We ran r²SCAN+rVV10 on a Bi (0001)/Sr-terminated SrMoO3 (001) stack and found that its spacing is 3.21 Å.
When a Rh (001)/quartz-structured SiO2 (0001) stack is calculated with r²SCAN+rVV10, the spacing is 3.00 Å.